## LaMgAg4Al2 (R-3m, no. 166)
r2SCAN results
average QTAIM atomic volume of La: 23.7 Å3
average QTAIM atomic volume of Mg: 5.7 Å3
average QTAIM atomic volume of Ag: 25.3 Å3
average QTAIM atomic volume of Al: 14.9 Å3

## Ni3Cu (Pmmn, no. 59)
r2SCAN results
average QTAIM atomic volume of Ni: 10.8 Å3
average QTAIM atomic volume of Cu: 10.6 Å3